Crystal & Case & Method & Remark & Result \\
\hline
thermal ALD of Ru on Ru(0001) from Ru(dmbd)(CO)3, then O2 & doses: 10 Pa for 2 s then 100 Pa for 10 s, with 5 s purges, dmbd: 2,3-dimethylbutadiene & a mean-field microkinetic model on optB88-vdW//rev-vdW-DF2 (worse than guessing on published processes) & this model missed its lab check; the model has no sink for the precursor's carbon, so any that stays limits growth; self-limited growth, with solid RuO2 favoured & net Ru deposition per ALD cycle at 200 °C 0.55 atoms/nm² \\
thermal ALD of RuSi on Ru/Si-terminated CsCl-type RuSi(110) from Ru(Me-amd)2(CO)2, then SiH4, then H2 & doses: 10 Pa for 2 s then 100 Pa for 10 s then 100 Pa for 10 s, with 5 s purges, Me-amd: N,N'-dimethylacetamidinate & a mean-field microkinetic model on optB88-vdW//rev-vdW-DF2 (worse than guessing on published processes) & this model missed its lab check; growth from the precursor alone may be false; the model has no sink for the precursor's carbon, so any that stays limits growth; saturation is unsure, as dense layers rebuild the surface; self-limited growth, off the film's composition, with solid Si3N4 favoured & net Ru deposition per ALD cycle at 300 °C 0.98 atoms/nm²; net Si deposition per ALD cycle at 300 °C 1.5 atoms/nm² \\